With DFT (r2SCAN), we obtain for a neutral C interstitial in Ba2Au3Zn4Sn [P-4m2] (30-atom cell, from the pure elements) an energy of formation of 2.52 eV.
Calculations on a sheet of Ga2TeS [C2/m] (1 layer) with MGGAC yield an electron affinity of 3.89 eV.